Computed values

crystal & space group & system & theory & remark & result \\
\hline
zinc-blende AlP & No. 216 & Al-site Mo (MoAl), charge +1, 2 unpaired electrons & HSE & - & Mo self-force constant (same in all directions) 15.9 eV/Å² \\
low-density amorphous form of SiO2 & - & one Cl2 molecule, at one cell's bottleneck, in a ring of 9 Si and 9 O atoms, centred 2.3 Å from the nearest atom of the undisturbed glass, closest contact Cl to O 2.68 Å & r²SCAN+rVV10 & the glass is a bond-switching model & diffusion jump length λ 3.6 Å; largest shift in position of a glass atom from before to after the hop 1.0 Å; hopping barrier for that one jump from its shallower minimum, using coarser settings 0.11 eV; Em of that single hop from its lower-energy site (coarser settings) 1.28 eV \\
Ru & P63/mmc & Al-H pair (Al on Ru's site and interstitial H), 96-site supercell & RPBE on rescaled r²SCAN geometries & not checked against measurements & maximum binding energy among the configurations examined (attraction positive) 0.057 eV \\
cubic intermetallic RuAl & No. 221 & unsupported 1.04-nm-thick nanosheet with (100) faces, made, 7 atomic layers, both faces Al-terminated, with 5.6 Cl atoms/nm² adsorbed in an ordered layer on the top face & r²SCAN & - & relaxed interlayer spacing d_1,2 (layers numbered from the top) 1.356 Å; relaxed interlayer spacing d_2,3 (layers numbered from the top) 1.533 Å; relaxed interlayer spacing d_3,4 (layers numbered from the top) 1.486 Å \\
GaF3(01-12) carrying one additional GaF3 formula unit & - & reaction Ga(acac)3* → Ga(acac)3(g) at the added Ga atom (originally bonded to 6 F), 2.01 nm² cell & HSE06-D3(BJ)//r²SCAN+rVV10 & not checked against measurements; a state may be metastable; crowded by its periodic images & energy to desorb the etch product 2.40 eV \\
beta-Si3N4 & - & Si-site C paired with an interstitial H atom (C_Si–H_i), net spin 0 μB at charge -1 and 1 μB at charge -2 & HSE & it has rearranged away from the named sites; one charge is never the lowest (negative U); from an extrapolated curve; such values missed their lab check & ΔE_rel at q = -2, initial geometry q = -1 2.21 eV \\
bare C54-TiSi2(001) & - & reaction Ru(dmbd)(CO)3 → C9H9O3Ru* + H* (by C-H scission; Ru(dmbd)(CO)3 = tricarbonyl(2,3-dimethylbutadiene)ruthenium), 1.57 nm² cell & r²SCAN+rVV10 & other bonds change too; the slab has a lower form & C–H separation at the saddle point for the bond that breaks 1.59 Å; lower bound on the imaginary frequency of the transition state 1052 cm^-1; zero-point vibrational energy (ZPVE) correction to the transition-state energy vs separated reactants -0.16 eV \\
fluorine substituting for oxygen in amorphous InGaZnO4 with a low density of 4.75 g/cm³ & - & at an O site originally bonded to Ga at 1.82 Å, In at 2.06 Å, In at 2.11 Å & HSE & a learned potential made the glass; not checked against measurements; one site in one model; the ion has left its site, so it's more like an interstitial near a neutral vacancy & (+/-) transition level below the conduction band -0.52 eV \\
W(110) (clean surface) & - & reaction OctSH → C8H17S* + H* (by C-H scission; OctSH = 1-octanethiol), 1.48 nm² cell, gas at 10 Pa & transition-state theory on rev-vdW-DF2//r²SCAN+rVV10 & this method missed its lab check on sticking probabilities; crowded by its periodic images; with estimated vibrations & log10 of the site-normalized net reaction rate in s⁻¹ at 150 °C, with competing channels neglected 3.5; log10 of the site-normalized net reaction rate in s⁻¹ at 250 °C, with competing channels neglected 4.2; log10 of the site-normalized net reaction rate in s⁻¹ at 350 °C, with competing channels neglected 4.2; log10 of the site-normalized net reaction rate in s⁻¹ at 450 °C, with competing channels neglected 4.2 \\
RhH(CO)2(a) → Rh(CO)2(a) + H(a) on RhAl(110)-Al/Rh & - & - & harmonic transition-state theory on optB88-vdW//rev-vdW-DF2 & the same calculation in rev-vdW-DF2 missed its lab check on barriers & log10(kf/s⁻¹) at 200 °C 11.5; log10(kf/s⁻¹) at 300 °C 11.8; log10(kf/s⁻¹) at 400 °C 12.1; log10 of the backward rate constant in site⁻¹ s⁻¹ at 300 °C and unit coverages 8.7 \\
the reaction SiH4* → SiH3* + H* on Si-terminated NiSi2(111) & - & - & optB88-vdW//rev-vdW-DF2 & not checked against measurements & reaction energy at infinite separation of the adsorbed species -0.71 eV \\
an isolated pair of neutral Ca and Mn atoms & - & lowest electronic state found, relative to the separate atoms & scalar-relativistic LDA & not checked against measurements & interatomic potential at 1.1 Å 37.80 eV; interatomic potential at 1.2 Å 22.88 eV; interatomic potential at 1.3 Å 13.47 eV; interatomic potential at 1.4 Å 7.732 eV; interatomic potential at 1.5 Å 4.303 eV; interatomic potential at 1.6 Å 2.115 eV \\